| Formula | Case | Method | Remark | Adsorbate binding energy Eb (more negative = stronger binding) [eV] |
|---|---|---|---|---|
| O3 precursor or reactant on a dried a-SiO2 film surface with strained, exposed Si and 1.4 free OH/nm² | adsorbed as the whole molecule, 0.69 per square nanometre | r²SCAN+rVV10 | this method missed its lab check; one small patch, and a learned potential made the glass; the surface is metastable, as it has a lower form | -0.72 |
| BMe3 adsorbed on fluorinated monoclinic HfO2(-111), with 18.3 F per nm² | adsorbed as the whole molecule, 0.76 per square nanometre | ωB97M-V//r²SCAN+rVV10 | not checked against measurements; the surface is metastable, as it has a lower form | -0.46 |